Compound & System & Theory & Remark & Result \\
\hline
step in which adsorbed CH$_{3}$C(CH$_{2}$)O and adsorbed O react to give adsorbed CH$_{3}$C(CH)O and adsorbed OH on Mo(110) & - & rev-vdW-DF2 & - & length of the breaking C-H bond in the transition state 1.52 Å; H-O bond length in the transition state (forming bond) 1.19 Å; ν$_{imag}$ of the transition state (magnitude, slab frozen) 1254 cm-1; total net Bader charge of the adsorbed species in the TS geometry -1.87 e; ZPE correction to the forward barrier -0.11 eV \\
β-carborundum & diffusion of interstitial lithium, path: the lowest for long-range travel, charge +1 & HSE06 & not checked against measurements & migration barrier 2.02 eV; activation volume for migration (positive when the barrier increases with pressure) 1.5 Å^3; rate of change of the diffusion barrier with equibiaxial tensile strain in the (001) plane -30 meV/%; (∂E$_{m}$/∂ε)_min over orientations, uniaxial stress along [110], tension positive -46 meV/%; (∂E$_{m}$/∂ε)_max over orientations, uniaxial stress along [110], tension positive 14 meV/% \\
single Cu adatom on Ta(110) with 0.25 ML Ti substituted into the top layer & - & transition-state theory on RPBE with PBEsol's prefactor & not checked against measurements; the added element's arrangement is assumed & rate constant k$_{hop}$(25 °C) per path, easiest direction 5.8e+06 s⁻¹; rate constant k$_{hop}$(100 °C) per path, easiest direction 7.2e+07 s⁻¹; rate constant k$_{hop}$(250 °C) per path, easiest direction 1.3e+09 s⁻¹; rate constant k$_{hop}$(400 °C) per path, easiest direction 6.3e+09 s⁻¹ \\
Si(100)-(2×1) with two F atoms per dimer, one at each end & surface Si atom (bonded to 2 Si, and to C and Ga of the adsorbate; 1.2 Å below the adsorbate-free surface's top heavy atom) beside reacted GaMe3 (split into C2H6Ga (on Si) and CH3 (on Si)), surface concentration Γ = 0.85 nm⁻² & r2SCAN+rVV10 & other products may be lower & d_Si-Si 2.36 Å; Si–C bond length to the adsorbate 1.89 Å; Si–Ga bond length to the adsorbate 2.43 Å \\
a-SiO$_{2}$ with a surface OH coverage of 4.1 per nm² & reaction O-H* + ZrCl4 → O-ZrCl3* + HCl at a full inhibitor layer of (dimethylamino)trimethylsilane (bound by SiMe3(NMe2) + H* → SiC3H9* + C2H7N; 2.8 per nm²), 10 Pa gas pressure, 1.45 nm² cell & transition-state theory on optB88-vdW//r2SCAN+rVV10 & not checked against measurements; one patch of a glass that a learned potential made; the slab has a lower form; with estimated vibrations & log10 of the site-normalized net reaction rate in s⁻¹ at 150 °C, with competing channels neglected -7.7; log10 of the site-normalized net reaction rate in s⁻¹ at 250 °C, with competing channels neglected -6.5; log10 of the site-normalized net reaction rate in s⁻¹ at 350 °C, with competing channels neglected -5.6 \\
zinc-blende gallium monoarsenide & arsenic-on-gallium antisite defect (AsGa), net spin moment: 1 μB for charge +1, 0 μB for charge 0 & DD-r2SCAN + one-dimensional multiphonon theory with HSE06 coupling & this level is far from its measurements; other routes probably dominate; such values missed their lab check badly, and real capture can be far faster & direct multiphonon electron capture cross-section at 300 K, charge state +1 5e-18 cm² \\
gas-phase silylation reaction MoOCl$_{4}$ + SiHCl$_{3}$ → MoO(SiCl$_{3}$)Cl$_{3}$ + HCl & - & ωB97X-D3(BJ) & - & reaction entropy ΔS$_{r}$ (298 K, 1 bar) -15.4 J/(mol K); ΔZPVE from reactants to products -6.0 kJ mol⁻¹ \\
H atom transfer from adsorbed TiHI3 to the Al-terminated Al3Ti(110) surface, leaving TiI3* & - & harmonic transition-state theory on rev-vdW-DF2 & this method missed its lab check on barriers; the saddle has no imaginary mode on a rigid slab & log10 k$_{fwd}$ (s⁻¹) at 200 °C 6.6; log10 k$_{fwd}$ (s⁻¹) at 300 °C 7.7; log10 k$_{fwd}$ (s⁻¹) at 400 °C 8.5; 300 °C reverse rate constant per site at unit coverages, log10(k/s⁻¹) 9.5 \\
the gas-phase reaction SiCl3(CH2CH2CH3) + Si(OOH)(OSiH3)3 → Si(OSiH3)3(OOSiCl2(CH2CH2CH3)) + HCl & second reactant: a molecular model of a hydroperoxide; surface modeled: silica & ωB97M-V//ωB97X-D3(BJ) & - & Eckart tunneling coefficient of the highest-lying transition state at 100 °C 1; Eckart tunneling coefficient of the highest-lying transition state at 200 °C 1; Eckart tunneling coefficient of the highest-lying transition state at 300 °C 1; Eckart tunneling coefficient of the highest-lying transition state at 400 °C 1 \\
adsorbed CH$_{3}$NH on Co/Si-terminated CoSi(100) & - & RPBE//rev-vdW-DF2 & the same calculation in rev-vdW-DF2 missed its lab check & formation energy (gas-phase references: CH$_{4}$, NH$_{3}$, H$_{2}$) 0.64 eV \\
rutile-type TiO$_{2}$ with 1 Ba on the Ti sublattice and 2 F on the O sublattice per 8-formula-unit cell & lowest-energy config. found, stress = 0, s.g. Imm2, ideal-rutile axes a ≤ b & PBEsol on r2SCAN+rVV10 geometries & not checked against measurements; the rutile cell is partly reconstructed & average Born effective charge of O along the a axis -2.68 e; average O Born charge Z* parallel to b -2.68 e; mean oxygen Born dynamical charge along c -2.82 e; average Born effective charge of F along the a axis -1.21 e; average F Born charge Z* parallel to b -1.21 e; mean fluorine Born dynamical charge along c -2.16 e \\
Ir(EtCp)(cod) adsorbed on Ir(211) & cod: 1,5-cyclooctadiene & detailed balance with unit sticking on optB88-vdW//rev-vdW-DF2 & the same calculation in rev-vdW-DF2 missed its lab check on binding energies & log10 of the rate constant for desorption in s⁻¹ at 200 °C -24.4; log10 of the rate constant for desorption in s⁻¹ at 300 °C -16.6; log10 of the rate constant for desorption in s⁻¹ at 400 °C -11.1 \\